| crystal | case | theory | remark | E_seg at the most stable site (reference: most stable site in bulk Ir, negative = bound) [eV] |
|---|---|---|---|---|
| Co at the Σ5 (210)[001] symmetric tilt grain boundary in fcc Ir | 1.21 solute atoms per nm² | RPBE | the same calculation in r2SCAN missed its lab check | -0.16 |